At the DFT (PBEsol) level, As2Ba2MnO2Zn2 in I4/mmm (AFM, alternating (101) planes) shows a density of 6.404 g/cm3 and a mean nearest-neighbour distance of 2.435 Å. At the MS-B86bl level, Ba2PtPdPb4 in Amm2 (remark: doubtful: it includes the strain energy of another functional's geometry) shows an E_f of -0.58 eV/atom.